formula; symmetry; case; method; remark; result
SnMn2S6; C2/m; nanosheet, 2-layer; HISS; -; maximum spin magnetic moment on a single atom 3.615 Bohr magnetons
CaKAs; P4/nmm; (100) surface, 10.1 Å thick film; TASK; -; ionization potential (IP) 2.91 eV
Nb15Ta; Cmmm; neutral vacant niobium site (VNb) (site 4 of 7), 32-atom host supercell, Nb-rich regime; DFT (PBEsol); -; energy of formation 3.03 eV
NbTa2VC4; R3m; (11-20) surface, 6.2 Å thick film; r2SCAN+SOC; -; work function Φ 4.12 eV
W2NCl8; P-1; sulfur on the chlorine site (SCl) (site 4 of 4), substitution level 1/24; DFT-LDA; doubtful: the average over energy may be far from the value at the Fermi level itself, and can even change the other way; average DOS within approximately ±0.4 eV of the Fermi level 0.464 states/eV per atom
MgZn2S3; P31m; Cl substituting for S (next to 4 Zn), 1 in 18; HSE06 hybrid DFT; -; "calculated max. energy gap near EF 3.167 eV; cell spin magnetic moment 1 Bohr magnetons; maximum spin magnetic moment on a single atom 0.040 Bohr magnetons"
ZrGd2O5; Cmcm; (001) surface, 10.9 Å thick film; DFT (PBEsol); -; ionization potential (IP) 3.95 eV
Zr2NiP2; P63/mmc; -; HSE06 hybrid DFT; -; average DOS within approximately ±0.2 eV of the Fermi level 0.142 states/eV per atom
BiTl5Te4; -; (110)-oriented film, ~9 Å thick, indexed on the ordered crystal's axes, outermost Tl replaced by In; HSE06 hybrid DFT; -; EA 3.62 eV
MoWTaP3; Pmm2; -; DFT (PBEsol); -; average DOS within approximately ±0.4 eV of the Fermi level 0.362 states/eV per atom
CuY3GeS7; P6_3; chlorine on the sulfur site (ClS) (site 2 of 3), substitution level 1/28; r2SCAN meta-GGA; -; substitutional energy 0.60 eV
IrNb; Pmma; zinc on the iridium site (ZnIr) (site 1 of 2), substitution level 1/12; PET-MAD-S 1.6 (machine-learned potential); -; substitutional energy 1.10 eV